DFT results

According to SevenNet-0+D3(BJ) (machine-learned potential), neutral V(Te) in tetragonal CsRbTe (#129) (24-site supercell, all Δμ = 0 relative to the elemental phases) has a defect formation energy of 1.59 eV. At the N12 level, a (100)-oriented surface of tetragonal Y4AsTe3 (#139) (6.0 Å thin film) (remark: doubtful) shows a density of states within about 0.2 eV of the Fermi level of 0.497 states/eV per atom. At the r2SCAN level, La12PdAuIn4 (P-62m) shows an energy of formation of -0.50 eV per atom. At the HSE06 level, Cd(Nb) in trigonal niobium monosulfide (#164) (1/18 substitution) shows a substitution energy of 2.24 eV. According to r2SCAN+rVV10, a freestanding sheet of tetragonal FeWO4Cl (#129) (1-layer slab) (remark: not the ground state) has an electron affinity of 6.37 eV. According to HSE06+D3(BJ), a freestanding sheet of monoclinic Sb6S4Se2Te3 (#8) (1-layer slab) (remark: doubtful: it includes the strain energy of another functional's geometry) has an energy of formation of -0.14 eV per atom. According to r2SCAN, a (110)-oriented surface of monoclinic Ti4AlSb (#12) (13.6 Å thin film) has a mean distance to the nearest neighbour of 2.751 Å, a distance between the film's outermost nuclei of 12.18 Å and a shortest distance between two atoms of 2.647 Å. At the LDA level, a freestanding sheet of monoclinic Sb4S2SeTe3 (#8) (1-layer slab) shows a computed band gap of 0.79 eV. At the EV93 level, the (010) surface of Ba2Cu2BiS5 (C2/m) (4.0 Å film) shows a work function of 3.82 eV. At the PBEsol level, Sb substituting for S (site 2 of 2) in CsScS2 (R3m) (1 in 14) shows a substitution energy of 3.78 eV. At the r2SCAN+rVV10 level, Li(Ge) in rutile germanium dioxide (1/8 substitution) shows a net spin moment of the cell of 2.994 μB and a largest spin moment on one atom of 0.367 μB. According to vdW-DF, tetragonal RbScO2 (#122) (remark: doubtful: it includes the strain energy of another functional's geometry) has an energy of formation of -2.99 eV per atom.